Relaxed structures from a DFT study of the etch step (*O)3Si(OH) + H2O(g) → (*O)2Si(OH)2 + *OH (H2O breaking the Si-O back bond, with a neighbouring group of the surface as the proton's relay) on amorphous SiO2 with 4.1 OH per nm²

They can include metastable forms, forms that only their symmetry keeps from distorting, and reference structures, such as a clean host or a free molecule. Many lattices were held, and may come from another functional. Learned potentials proposed many of the starting structures, and made any amorphous part.

A slab (14 H, 61 O and 29 Si atoms), relaxed in r2SCAN+rVV10 with the first 34 atoms held:
104
Lattice="12.0481 0 0 -0.1842 12.0409 0 0 0 25" pbc="T T F"
H 6.495 8.504 6
H 1.397 2.37 6.221
H 5.891 4.253 6.189
H 11.44 11.547 6.235
O 0.269 11.591 6.618
O 0.771 2.226 6.933
O 8.161 3.645 7.092
H 10.633 4.226 7.212
Si 6.606 3.958 7.436
Si 6.571 8.685 7.449
Si 0.771 0.764 7.654
O 7.192 10.182 7.744
H 2.94 4.14 7.884
Si 9.444 3.98 8.027
O 5.941 2.668 8.148
O 7.549 7.546 8.092
O 5.076 8.57 8.086
O 2.237 0.405 8.21
O 6.488 5.182 8.481
O 9.145 0.083 8.704
O 11.695 0.874 8.784
O 9.067 5.368 8.81
O 3.884 10.753 8.875
O 9.703 2.679 8.951
Si 7.654 6.183 8.968
Si 7.948 10.878 9.001
Si 3.326 0.06 9.347
Si 10.2 1.178 9.301
Si 4.285 9.267 9.312
O 8.806 9.659 9.647
O 2.968 8.441 9.835
O 6.863 11.426 10.101
O 5.329 9.28 10.562
O 2.308 11.819 10.685
Si 3.017 4.296 9.328
O 3.009 5.892 9.457
O 4.472 1.166 9.663
Si 5.366 2.518 9.67
O 4.387 3.752 9.989
O 1.812 3.587 10.153
O 7.335 6.409 10.545
Si 2.847 7.019 10.571
O 6.531 2.633 10.809
O 10.359 1.093 10.901
Si 9.188 9.476 11.22
O 1.402 6.783 11.274
O 11.738 3.277 11.549
O 10.675 9.998 11.504
O 4.128 7.029 11.581
Si 1.306 3.307 11.668
O 9.001 7.963 11.727
Si 7.107 11.502 11.705
O 9.055 3.191 11.757
Si 10.459 2.365 11.907
Si 4.958 8.401 11.909
O 7.981 0.871 12.011
Si 7.624 2.442 11.995
Si 7.657 7.082 11.976
Si 2.009 0.279 12.141
O 8.166 10.363 12.107
O 1.956 1.913 12.222
O 0.331 11.785 12.361
O 6.404 8 12.482
O 1.699 4.567 12.646
Si 1.17 6.114 12.74
O 5.857 11.377 12.729
Si 11.44 10.564 12.807
O 3.977 9.262 12.857
O 7.925 6.077 13.211
O 11.705 6.128 13.337
O 0.253 9.307 13.342
O 2.753 11.616 13.274
O 10.721 1.828 13.4
O 7.17 2.765 13.515
O 1.965 7.156 13.717
O 10.403 11.207 13.899
Si 3.363 10.272 13.963
Si 1.163 8.434 14.368
Si 5.929 11.349 14.381
Si 10.316 0.689 14.463
H 8.033 10.668 14.631
O 8.735 0.843 14.754
Si 8.165 6.539 14.768
O 9.704 7.051 14.846
Si 7.438 1.854 14.861
Si 11.214 6.516 14.866
O 2.284 9.477 14.888
O 7.144 10.37 14.867
O 4.568 10.704 14.938
O 6.213 0.798 14.969
H 7.191 8.642 15.008
O 7.167 7.704 15.284
O 0.13 7.739 15.409
O 11.236 0.98 15.761
H 11.969 4.578 15.764
O 11.265 5.225 15.835
O 7.872 5.311 15.78
H 7.746 3.717 16.006
O 7.539 2.764 16.159
H 11.025 0.558 16.595
H 7.315 5.6 16.553
H 6.289 7.187 16.953
O 6.32 6.461 17.601
H 5.418 6.138 17.685

A slab (14 H, 61 O and 29 Si atoms), relaxed in r2SCAN+rVV10 with the first 34 atoms held:
104
Lattice="12.0481 0 0 -0.1842 12.0409 0 0 0 25" pbc="T T F"
H 6.495 8.504 6
H 1.397 2.37 6.221
H 5.891 4.253 6.189
H 11.44 11.547 6.235
O 0.269 11.591 6.618
O 0.771 2.226 6.933
O 8.161 3.645 7.092
H 10.633 4.226 7.212
Si 6.606 3.958 7.436
Si 6.571 8.685 7.449
Si 0.771 0.764 7.654
O 7.192 10.182 7.744
H 2.94 4.14 7.884
Si 9.444 3.98 8.027
O 5.941 2.668 8.148
O 7.549 7.546 8.092
O 5.076 8.57 8.086
O 2.237 0.405 8.21
O 6.488 5.182 8.481
O 9.145 0.083 8.704
O 11.695 0.874 8.784
O 9.067 5.368 8.81
O 3.884 10.753 8.875
O 9.703 2.679 8.951
Si 7.654 6.183 8.968
Si 7.948 10.878 9.001
Si 3.326 0.06 9.347
Si 10.2 1.178 9.301
Si 4.285 9.267 9.312
O 8.806 9.659 9.647
O 2.968 8.441 9.835
O 6.863 11.426 10.101
O 5.329 9.28 10.562
O 2.308 11.819 10.685
Si 3.013 4.298 9.33
O 3.006 5.893 9.477
O 4.47 1.164 9.657
Si 5.36 2.515 9.663
O 4.383 3.749 9.989
O 1.803 3.591 10.147
O 7.299 6.465 10.514
Si 2.852 7.027 10.585
O 6.532 2.614 10.79
O 10.358 1.098 10.901
Si 9.178 9.471 11.221
O 1.413 6.803 11.307
O 10.659 10.008 11.496
O 11.731 3.3 11.552
O 4.131 7.042 11.596
O 9.042 3.173 11.735
Si 1.302 3.319 11.667
O 8.999 7.961 11.746
Si 7.092 11.503 11.707
Si 10.459 2.374 11.909
Si 4.973 8.407 11.928
O 7.972 0.864 12.049
Si 7.613 2.438 11.984
Si 7.656 7.07 11.961
Si 1.998 0.291 12.133
O 8.141 10.346 12.111
O 1.951 1.923 12.212
O 0.313 11.809 12.34
O 6.409 7.958 12.525
O 1.725 4.576 12.638
O 5.841 11.37 12.722
Si 1.2 6.118 12.769
Si 11.421 10.594 12.792
O 4.002 9.272 12.885
O 7.965 5.902 13.016
O 0.253 9.346 13.323
O 2.735 11.624 13.264
O 10.759 1.822 13.388
O 11.744 6.111 13.387
O 7.097 2.797 13.48
O 1.958 7.184 13.755
O 10.364 11.227 13.875
Si 3.372 10.302 13.969
H 7.852 10.206 14.237
O 9.371 4.184 14.425
Si 1.156 8.483 14.36
Si 5.943 11.356 14.382
Si 10.32 0.708 14.463
Si 8.618 5.628 14.464
O 8.782 1.043 14.828
Si 7.411 1.913 14.834
O 6.223 0.824 14.938
H 10.236 4.123 14.858
Si 11.284 6.52 14.912
O 9.686 6.8 14.863
O 2.278 9.514 14.891
O 7.151 10.405 14.869
O 4.548 10.779 14.949
O 0.076 7.837 15.4
O 7.488 5.654 15.643
H 6.973 4.832 15.707
O 11.263 0.92 15.764
O 11.583 5.245 15.875
O 7.309 2.887 16.129
H 11.436 0.168 16.333
H 8.138 3.155 16.554
H 10.979 5.1 16.627
H 8.617 5.233 17.095
O 9.313 4.666 17.487
H 9.239 4.773 18.44

A slab (14 H, 61 O and 29 Si atoms), relaxed in r2SCAN+rVV10 with the first 34 atoms held:
104
Lattice="12.0481 0 0 -0.1842 12.0409 0 0 0 25" pbc="T T F"
H 6.495 8.504 6
H 1.397 2.37 6.221
H 5.891 4.253 6.189
H 11.44 11.547 6.235
O 0.269 11.591 6.618
O 0.771 2.226 6.933
O 8.161 3.645 7.092
H 10.633 4.226 7.212
Si 6.606 3.958 7.436
Si 6.571 8.685 7.449
Si 0.771 0.764 7.654
O 7.192 10.182 7.744
H 2.94 4.14 7.884
Si 9.444 3.98 8.027
O 5.941 2.668 8.148
O 7.549 7.546 8.092
O 5.076 8.57 8.086
O 2.237 0.405 8.21
O 6.488 5.182 8.481
O 9.145 0.083 8.704
O 11.695 0.874 8.784
O 9.067 5.368 8.81
O 3.884 10.753 8.875
O 9.703 2.679 8.951
Si 7.654 6.183 8.968
Si 7.948 10.878 9.001
Si 3.326 0.06 9.347
Si 10.2 1.178 9.301
Si 4.285 9.267 9.312
O 8.806 9.659 9.647
O 2.968 8.441 9.835
O 6.863 11.426 10.101
O 5.329 9.28 10.562
O 2.308 11.819 10.685
Si 2.994 4.309 9.338
O 2.959 5.902 9.501
O 4.467 1.17 9.659
Si 5.352 2.526 9.664
O 4.375 3.763 9.981
O 1.796 3.601 10.171
O 7.279 6.484 10.499
Si 2.806 7.038 10.613
O 6.517 2.637 10.803
O 10.346 1.079 10.9
Si 9.21 9.492 11.217
O 1.368 6.823 11.345
O 11.706 3.291 11.542
O 10.699 9.996 11.51
O 4.114 7.045 11.597
O 9.042 3.171 11.736
Si 1.273 3.342 11.687
O 9.004 7.978 11.735
Si 7.106 11.503 11.705
Si 10.45 2.352 11.91
Si 7.666 7.092 11.925
Si 4.969 8.4 11.919
Si 7.605 2.452 11.992
Si 2.024 0.305 12.142
O 7.948 0.879 12.055
O 8.185 10.376 12.102
O 1.932 1.938 12.22
O 0.365 11.771 12.399
O 6.403 7.924 12.533
O 1.625 4.606 12.671
O 5.87 11.334 12.727
Si 1.136 6.168 12.839
Si 11.447 10.568 12.829
O 8.028 5.875 12.922
O 4.023 9.289 12.867
O 2.826 11.68 13.248
O 10.758 1.791 13.382
O 0.229 9.308 13.402
O 7.136 2.84 13.501
O 11.742 6.285 13.585
O 2.044 7.211 13.728
O 10.367 11.217 13.878
Si 3.426 10.339 13.95
Si 8.637 5.509 14.346
O 9.49 4.166 14.448
Si 1.243 8.488 14.375
H 8.032 10.422 14.406
Si 5.993 11.337 14.384
Si 10.309 0.689 14.473
H 10.428 4.212 14.738
O 8.769 1.022 14.816
O 9.666 6.78 14.845
O 6.241 0.814 14.906
Si 7.41 1.924 14.853
O 2.328 9.573 14.86
O 7.195 10.377 14.882
O 4.612 10.744 14.952
H 6.604 5.876 15.226
Si 11.45 6.497 15.299
O 7.458 5.507 15.472
O 0.343 7.834 15.547
O 11.865 4.9 15.568
O 11.227 0.767 15.803
H 9.408 7.07 15.756
H 7.348 3.782 16.096
O 7.34 2.818 16.181
H 10.973 1.394 16.483
H 11.781 4.699 16.508
O 10.748 6.666 16.89
H 11.186 7.344 17.41

A slab (14 H, 61 O and 29 Si atoms), relaxed in r2SCAN+rVV10 with the first 34 atoms held:
104
Lattice="12.0481 0 0 -0.1842 12.0409 0 0 0 25" pbc="T T F"
H 6.495 8.504 6
H 1.397 2.37 6.221
H 5.891 4.253 6.189
H 11.44 11.547 6.235
O 0.269 11.591 6.618
O 0.771 2.226 6.933
O 8.161 3.645 7.092
H 10.633 4.226 7.212
Si 6.606 3.958 7.436
Si 6.571 8.685 7.449
Si 0.771 0.764 7.654
O 7.192 10.182 7.744
H 2.94 4.14 7.884
Si 9.444 3.98 8.027
O 5.941 2.668 8.148
O 7.549 7.546 8.092
O 5.076 8.57 8.086
O 2.237 0.405 8.21
O 6.488 5.182 8.481
O 9.145 0.083 8.704
O 11.695 0.874 8.784
O 9.067 5.368 8.81
O 3.884 10.753 8.875
O 9.703 2.679 8.951
Si 7.654 6.183 8.968
Si 7.948 10.878 9.001
Si 3.326 0.06 9.347
Si 10.2 1.178 9.301
Si 4.285 9.267 9.312
O 8.806 9.659 9.647
O 2.968 8.441 9.835
O 6.863 11.426 10.101
O 5.329 9.28 10.562
O 2.308 11.819 10.685
Si 3.006 4.288 9.334
O 2.957 5.881 9.505
O 4.474 1.166 9.663
Si 5.368 2.519 9.67
O 4.387 3.754 9.989
O 1.804 3.535 10.126
O 7.247 6.494 10.488
Si 2.814 7.031 10.601
O 6.554 2.63 10.793
O 10.37 1.103 10.904
Si 9.2 9.46 11.22
O 1.375 6.795 11.342
O 10.688 9.957 11.547
O 11.745 3.311 11.585
O 4.11 7.046 11.597
Si 1.324 3.31 11.662
O 8.976 7.943 11.718
Si 7.115 11.496 11.706
O 9.07 3.183 11.842
Si 10.489 2.353 11.93
Si 7.609 7.095 11.927
Si 4.949 8.416 11.919
O 7.978 0.869 12.045
Si 7.61 2.439 12.015
O 8.177 10.352 12.101
Si 2.023 0.27 12.152
O 1.92 1.899 12.219
O 0.385 11.692 12.433
O 6.387 7.993 12.531
O 1.816 4.573 12.586
O 5.88 11.328 12.729
Si 1.273 6.102 12.827
O 3.978 9.297 12.849
O 7.83 5.872 12.941
Si 11.405 10.543 12.882
O 2.847 11.693 13.258
O 10.764 1.825 13.42
O 7.086 2.801 13.503
O 0.107 9.266 13.539
O 11.951 5.944 13.728
O 2.037 7.27 13.694
H 9.513 4.158 13.878
O 10.322 11.258 13.873
Si 3.419 10.34 13.955
H 7.881 10.076 14.247
Si 1.218 8.494 14.436
Si 6.006 11.308 14.387
Si 10.285 0.711 14.505
Si 8.201 5.816 14.508
O 9.183 4.52 14.712
O 6.237 0.772 14.937
O 8.771 1.124 14.866
Si 7.355 1.932 14.886
O 8.839 7.254 14.889
O 2.298 9.604 14.862
O 7.237 10.4 14.886
O 4.621 10.704 14.949
Si 0.103 6.153 15.369
O 6.927 5.475 15.471
H 9.461 7.266 15.629
O 0.45 7.731 15.647
O 1.332 5.152 15.729
O 11.226 0.749 15.819
H 6.391 6.214 15.773
H 10.317 5.09 15.926
H 7.026 3.791 16.069
O 7.221 2.847 16.191
O 10.842 5.843 16.261
H 11.053 1.428 16.474
H 1.583 5.035 16.647

A slab (14 H, 61 O and 29 Si atoms), relaxed in r2SCAN+rVV10 with the first 34 atoms held:
104
Lattice="12.0481 0 0 -0.1842 12.0409 0 0 0 25" pbc="T T F"
H 6.495 8.504 6
H 1.397 2.37 6.221
H 5.891 4.253 6.189
H 11.44 11.547 6.235
O 0.269 11.591 6.618
O 0.771 2.226 6.933
O 8.161 3.645 7.092
H 10.633 4.226 7.212
Si 6.606 3.958 7.436
Si 6.571 8.685 7.449
Si 0.771 0.764 7.654
O 7.192 10.182 7.744
H 2.94 4.14 7.884
Si 9.444 3.98 8.027
O 5.941 2.668 8.148
O 7.549 7.546 8.092
O 5.076 8.57 8.086
O 2.237 0.405 8.21
O 6.488 5.182 8.481
O 9.145 0.083 8.704
O 11.695 0.874 8.784
O 9.067 5.368 8.81
O 3.884 10.753 8.875
O 9.703 2.679 8.951
Si 7.654 6.183 8.968
Si 7.948 10.878 9.001
Si 3.326 0.06 9.347
Si 10.2 1.178 9.301
Si 4.285 9.267 9.312
O 8.806 9.659 9.647
O 2.968 8.441 9.835
O 6.863 11.426 10.101
O 5.329 9.28 10.562
O 2.308 11.819 10.685
Si 3.014 4.297 9.334
O 3 5.892 9.481
O 4.476 1.164 9.663
Si 5.366 2.517 9.666
O 4.387 3.75 9.991
O 1.807 3.589 10.155
O 7.307 6.463 10.519
Si 2.846 7.028 10.59
O 6.555 2.639 10.785
O 10.341 1.07 10.898
Si 9.197 9.485 11.218
O 1.408 6.803 11.313
O 10.678 10.017 11.491
O 11.74 3.25 11.554
O 4.131 7.04 11.593
Si 1.311 3.309 11.676
O 9.011 7.971 11.731
Si 7.095 11.488 11.71
O 9.075 3.157 11.849
Si 10.492 2.304 11.933
Si 4.966 8.41 11.924
O 7.965 0.86 12.026
Si 7.605 2.423 12.002
Si 7.658 7.103 11.953
Si 2.011 0.287 12.141
O 8.163 10.355 12.107
O 1.975 1.921 12.22
O 0.324 11.812 12.349
O 6.406 7.979 12.519
O 1.7 4.575 12.646
O 5.858 11.351 12.739
Si 1.178 6.119 12.774
Si 11.432 10.594 12.801
O 3.986 9.268 12.873
O 7.958 5.97 13.048
O 0.271 9.338 13.306
O 2.755 11.623 13.266
O 10.765 1.775 13.413
O 11.713 6.122 13.384
O 7.092 2.783 13.495
H 9.346 3.879 13.574
O 1.945 7.171 13.766
O 10.377 11.208 13.885
Si 3.375 10.296 13.972
Si 1.158 8.488 14.363
Si 5.955 11.325 14.402
Si 10.321 0.67 14.523
O 9.372 4.276 14.458
Si 8.603 5.697 14.5
H 7.999 10.399 14.497
O 8.75 0.989 14.78
Si 7.399 1.889 14.856
Si 11.289 6.532 14.924
O 9.697 6.835 14.906
O 2.286 9.508 14.891
O 7.129 10.339 14.906
O 6.217 0.795 14.952
O 4.563 10.735 14.953
O 0.083 7.851 15.408
O 7.463 5.57 15.656
O 11.186 0.766 15.859
O 11.636 5.318 15.955
H 7.261 3.782 16.065
H 7.082 6.359 16.05
O 7.411 2.827 16.165
H 10.954 1.551 16.424
H 10.597 3.704 16.531
H 0.176 5.535 16.684
H 9.33 2.923 16.904
O 10.284 2.966 17.077

A slab (14 H, 61 O and 29 Si atoms), relaxed in r2SCAN+rVV10 with the first 34 atoms held:
104
Lattice="12.0481 0 0 -0.1842 12.0409 0 0 0 25" pbc="T T F"
H 6.495 8.504 6
H 1.397 2.37 6.221
H 5.891 4.253 6.189
H 11.44 11.547 6.235
O 0.269 11.591 6.618
O 0.771 2.226 6.933
O 8.161 3.645 7.092
H 10.633 4.226 7.212
Si 6.606 3.958 7.436
Si 6.571 8.685 7.449
Si 0.771 0.764 7.654
O 7.192 10.182 7.744
H 2.94 4.14 7.884
Si 9.444 3.98 8.027
O 5.941 2.668 8.148
O 7.549 7.546 8.092
O 5.076 8.57 8.086
O 2.237 0.405 8.21
O 6.488 5.182 8.481
O 9.145 0.083 8.704
O 11.695 0.874 8.784
O 9.067 5.368 8.81
O 3.884 10.753 8.875
O 9.703 2.679 8.951
Si 7.654 6.183 8.968
Si 7.948 10.878 9.001
Si 3.326 0.06 9.347
Si 10.2 1.178 9.301
Si 4.285 9.267 9.312
O 8.806 9.659 9.647
O 2.968 8.441 9.835
O 6.863 11.426 10.101
O 5.329 9.28 10.562
O 2.308 11.819 10.685
Si 3.004 4.298 9.332
O 2.996 5.893 9.476
O 4.47 1.164 9.657
Si 5.358 2.517 9.662
O 4.376 3.748 9.988
O 1.794 3.6 10.158
O 7.313 6.462 10.52
Si 2.85 7.027 10.585
O 6.531 2.623 10.785
O 10.35 1.096 10.9
Si 9.192 9.483 11.218
O 1.413 6.81 11.312
O 10.673 10.021 11.48
O 11.726 3.283 11.57
O 4.135 7.036 11.589
Si 1.294 3.319 11.678
O 9.014 7.971 11.742
Si 7.096 11.496 11.707
O 9.038 3.17 11.751
Si 10.451 2.357 11.928
Si 4.979 8.401 11.922
O 7.957 0.865 12.047
Si 7.604 2.438 11.985
Si 7.677 7.077 11.96
Si 2.009 0.296 12.136
O 8.157 10.354 12.108
O 1.965 1.93 12.218
O 0.324 11.82 12.352
O 6.413 7.946 12.526
O 1.703 4.581 12.653
O 5.851 11.342 12.728
Si 1.184 6.127 12.77
Si 11.428 10.601 12.785
O 4.002 9.259 12.878
O 8.004 5.927 13.032
O 0.273 9.346 13.286
O 2.761 11.628 13.256
O 10.738 1.784 13.396
O 11.725 6.141 13.388
O 7.068 2.789 13.477
O 1.952 7.177 13.768
O 10.363 11.208 13.867
Si 3.38 10.299 13.96
Si 1.158 8.501 14.346
O 9.402 4.2 14.435
H 7.959 10.322 14.382
Si 5.952 11.322 14.387
Si 10.302 0.674 14.486
Si 8.64 5.613 14.478
O 8.75 1.018 14.816
Si 7.382 1.897 14.822
O 6.214 0.791 14.938
Si 11.294 6.549 14.925
O 9.696 6.785 14.916
O 2.285 9.518 14.881
O 7.139 10.349 14.888
O 4.561 10.739 14.95
H 9.812 3.849 15.254
O 0.078 7.878 15.393
O 7.455 5.516 15.609
H 6.879 6.273 15.746
O 11.2 0.747 15.819
H 7.176 3.793 16
O 11.62 5.365 16.002
O 7.351 2.843 16.141
H 0.471 5.34 16.342
H 10.991 1.506 16.387
O 10.019 3.057 16.849
H 9.052 2.938 16.943
H 10.274 3.83 17.364

A slab (14 H, 61 O and 29 Si atoms), relaxed in r2SCAN+rVV10 with the first 34 atoms held:
104
Lattice="12.0481 0 0 -0.1842 12.0409 0 0 0 25" pbc="T T F"
H 6.495 8.504 6
H 1.397 2.37 6.221
H 5.891 4.253 6.189
H 11.44 11.547 6.235
O 0.269 11.591 6.618
O 0.771 2.226 6.933
O 8.161 3.645 7.092
H 10.633 4.226 7.212
Si 6.606 3.958 7.436
Si 6.571 8.685 7.449
Si 0.771 0.764 7.654
O 7.192 10.182 7.744
H 2.94 4.14 7.884
Si 9.444 3.98 8.027
O 5.941 2.668 8.148
O 7.549 7.546 8.092
O 5.076 8.57 8.086
O 2.237 0.405 8.21
O 6.488 5.182 8.481
O 9.145 0.083 8.704
O 11.695 0.874 8.784
O 9.067 5.368 8.81
O 3.884 10.753 8.875
O 9.703 2.679 8.951
Si 7.654 6.183 8.968
Si 7.948 10.878 9.001
Si 3.326 0.06 9.347
Si 10.2 1.178 9.301
Si 4.285 9.267 9.312
O 8.806 9.659 9.647
O 2.968 8.441 9.835
O 6.863 11.426 10.101
O 5.329 9.28 10.562
O 2.308 11.819 10.685
Si 3.012 4.296 9.331
O 3.011 5.892 9.463
O 4.472 1.164 9.661
Si 5.367 2.516 9.671
O 4.379 3.745 9.99
O 1.798 3.604 10.159
O 7.323 6.418 10.54
Si 2.854 7.022 10.574
O 6.531 2.633 10.809
O 10.354 1.091 10.903
Si 9.21 9.469 11.206
O 1.409 6.793 11.283
O 10.712 9.971 11.447
O 11.725 3.272 11.571
O 4.134 7.032 11.584
Si 1.293 3.314 11.673
O 9.014 7.955 11.707
Si 7.12 11.476 11.714
O 9.048 3.173 11.789
Si 10.453 2.346 11.932
Si 4.959 8.408 11.914
O 7.965 0.858 12.021
Si 7.61 2.428 12.009
Si 7.66 7.095 11.964
Si 2.011 0.292 12.135
O 8.203 10.358 12.093
O 1.957 1.925 12.218
O 0.335 11.791 12.339
O 6.408 8.004 12.491
O 1.682 4.575 12.656
Si 1.177 6.125 12.745
O 3.959 9.264 12.847
Si 11.445 10.563 12.756
O 5.893 11.3 12.758
O 7.952 6.082 13.188
O 11.706 6.156 13.346
O 0.256 9.307 13.314
O 2.757 11.636 13.266
O 10.728 1.804 13.424
O 7.13 2.748 13.522
O 1.964 7.162 13.734
O 10.376 11.182 13.816
Si 3.367 10.294 13.951
Si 1.181 8.466 14.35
Si 5.962 11.279 14.415
Si 10.299 0.633 14.455
Si 8.231 6.511 14.741
O 8.737 0.883 14.775
Si 11.196 6.631 14.83
O 9.708 7.241 14.786
Si 7.408 1.838 14.869
O 2.278 9.513 14.879
O 7.09 10.239 14.926
O 4.554 10.7 14.938
O 6.233 0.734 14.984
H 7.015 8.403 15.089
H 7.959 10.494 15.291
O 7.127 7.477 15.377
O 0.135 7.802 15.411
O 8.336 5.173 15.661
O 11.228 0.809 15.77
O 11.108 5.354 15.842
H 9.861 9.433 15.766
H 11.815 4.705 15.883
H 7.578 3.71 16.04
H 9.243 4.983 15.956
O 7.4 2.757 16.172
O 9.495 10.162 16.288
H 11.143 0.094 16.409
H 9.146 9.738 17.081

A slab (14 H, 61 O and 29 Si atoms), relaxed in r2SCAN+rVV10 with the first 34 atoms held:
104
Lattice="12.0481 0 0 -0.1842 12.0409 0 0 0 25" pbc="T T F"
H 6.495 8.504 6
H 1.397 2.37 6.221
H 5.891 4.253 6.189
H 11.44 11.547 6.235
O 0.269 11.591 6.618
O 0.771 2.226 6.933
O 8.161 3.645 7.092
H 10.633 4.226 7.212
Si 6.606 3.958 7.436
Si 6.571 8.685 7.449
Si 0.771 0.764 7.654
O 7.192 10.182 7.744
H 2.94 4.14 7.884
Si 9.444 3.98 8.027
O 5.941 2.668 8.148
O 7.549 7.546 8.092
O 5.076 8.57 8.086
O 2.237 0.405 8.21
O 6.488 5.182 8.481
O 9.145 0.083 8.704
O 11.695 0.874 8.784
O 9.067 5.368 8.81
O 3.884 10.753 8.875
O 9.703 2.679 8.951
Si 7.654 6.183 8.968
Si 7.948 10.878 9.001
Si 3.326 0.06 9.347
Si 10.2 1.178 9.301
Si 4.285 9.267 9.312
O 8.806 9.659 9.647
O 2.968 8.441 9.835
O 6.863 11.426 10.101
O 5.329 9.28 10.562
O 2.308 11.819 10.685
Si 3.005 4.298 9.332
O 2.998 5.894 9.476
O 4.47 1.164 9.657
Si 5.358 2.517 9.662
O 4.376 3.748 9.988
O 1.795 3.6 10.158
O 7.312 6.463 10.519
Si 2.85 7.027 10.585
O 6.531 2.622 10.786
O 10.35 1.095 10.9
Si 9.192 9.483 11.218
O 1.413 6.808 11.312
O 10.674 10.021 11.481
O 11.727 3.283 11.568
O 4.136 7.036 11.589
Si 1.295 3.318 11.677
O 9.014 7.971 11.742
Si 7.096 11.497 11.708
O 9.038 3.17 11.751
Si 10.451 2.358 11.927
Si 4.979 8.4 11.922
O 7.959 0.864 12.048
Si 7.605 2.438 11.985
Si 7.677 7.077 11.959
Si 2.01 0.295 12.137
O 8.157 10.353 12.108
O 1.965 1.929 12.218
O 0.325 11.819 12.354
O 6.413 7.946 12.527
O 1.704 4.58 12.653
O 5.851 11.344 12.728
Si 1.184 6.125 12.771
Si 11.428 10.601 12.787
O 4.003 9.258 12.878
O 8.003 5.926 13.029
O 0.271 9.344 13.288
O 2.763 11.627 13.256
O 10.739 1.784 13.395
O 11.726 6.138 13.391
O 7.068 2.788 13.477
O 1.952 7.176 13.767
O 10.363 11.209 13.868
Si 3.381 10.298 13.961
Si 1.158 8.5 14.347
O 9.405 4.205 14.433
H 7.958 10.317 14.372
Si 5.954 11.321 14.387
Si 10.303 0.675 14.486
Si 8.64 5.616 14.476
O 8.751 1.02 14.817
Si 7.382 1.898 14.823
O 6.215 0.79 14.94
Si 11.292 6.549 14.926
O 9.695 6.789 14.911
O 2.287 9.517 14.881
O 7.142 10.349 14.885
O 4.564 10.736 14.951
H 9.809 3.845 15.252
O 0.08 7.876 15.395
O 7.453 5.52 15.605
H 6.861 6.268 15.724
O 11.202 0.749 15.818
H 7.172 3.795 15.996
O 11.619 5.368 16.008
O 7.352 2.846 16.14
H 10.999 1.514 16.381
H 0.454 5.384 16.387
O 10.023 3.067 16.838
H 9.057 2.953 16.943
H 10.289 3.85 17.333

A slab (14 H, 61 O and 29 Si atoms), relaxed in r2SCAN+rVV10 with the first 34 atoms held:
104
Lattice="12.0481 0 0 -0.1842 12.0409 0 0 0 25" pbc="T T F"
H 6.495 8.504 6
H 1.397 2.37 6.221
H 5.891 4.253 6.189
H 11.44 11.547 6.235
O 0.269 11.591 6.618
O 0.771 2.226 6.933
O 8.161 3.645 7.092
H 10.633 4.226 7.212
Si 6.606 3.958 7.436
Si 6.571 8.685 7.449
Si 0.771 0.764 7.654
O 7.192 10.182 7.744
H 2.94 4.14 7.884
Si 9.444 3.98 8.027
O 5.941 2.668 8.148
O 7.549 7.546 8.092
O 5.076 8.57 8.086
O 2.237 0.405 8.21
O 6.488 5.182 8.481
O 9.145 0.083 8.704
O 11.695 0.874 8.784
O 9.067 5.368 8.81
O 3.884 10.753 8.875
O 9.703 2.679 8.951
Si 7.654 6.183 8.968
Si 7.948 10.878 9.001
Si 3.326 0.06 9.347
Si 10.2 1.178 9.301
Si 4.285 9.267 9.312
O 8.806 9.659 9.647
O 2.968 8.441 9.835
O 6.863 11.426 10.101
O 5.329 9.28 10.562
O 2.308 11.819 10.685
Si 3.004 4.292 9.333
O 2.988 5.887 9.491
O 4.472 1.166 9.661
Si 5.365 2.52 9.672
O 4.378 3.751 9.988
O 1.797 3.574 10.149
O 7.299 6.456 10.519
Si 2.833 7.028 10.592
O 6.521 2.645 10.819
O 10.359 1.095 10.901
Si 9.191 9.456 11.223
O 1.39 6.808 11.309
O 10.69 9.942 11.509
O 11.725 3.287 11.572
O 4.123 7.04 11.605
Si 1.294 3.309 11.671
Si 7.114 11.495 11.706
O 9.048 3.188 11.761
O 8.981 7.944 11.755
Si 10.45 2.361 11.919
Si 4.942 8.433 11.913
O 7.961 0.875 12.02
Si 7.615 2.448 12.009
Si 7.619 7.085 11.966
Si 2.004 0.277 12.141
O 8.189 10.369 12.099
O 1.93 1.909 12.222
O 0.343 11.737 12.36
O 6.39 8.042 12.496
O 1.721 4.575 12.631
O 5.867 11.331 12.726
Si 1.186 6.118 12.774
O 3.941 9.288 12.835
Si 11.447 10.523 12.815
O 7.715 5.976 13.131
O 2.768 11.652 13.277
O 10.705 1.805 13.405
O 0.239 9.261 13.379
O 7.171 2.776 13.533
O 11.761 6.114 13.469
O 2.012 7.157 13.735
H 4.992 6.057 13.838
O 10.408 11.179 13.89
Si 3.365 10.303 13.961
Si 1.206 8.439 14.396
Si 5.941 11.328 14.381
Si 10.316 0.648 14.466
Si 7.089 6.285 14.632
O 5.477 6.166 14.659
O 8.736 0.834 14.755
H 8.033 10.695 14.795
O 6.208 0.788 14.93
Si 7.438 1.838 14.867
O 2.295 9.515 14.888
O 7.137 10.35 14.898
O 4.576 10.694 14.933
H 7.312 8.592 14.972
Si 11.547 6.342 15.103
O 7.701 7.711 15.135
H 9.443 7.226 15.361
O 9.997 6.433 15.502
O 0.259 7.742 15.508
O 7.664 5.216 15.713
O 11.219 0.764 15.797
O 0.056 5.061 15.921
H 8.605 5.4 15.903
H 1.003 4.931 16.005
H 7.467 3.68 16.095
O 7.546 2.701 16.195
H 11.12 1.541 16.353
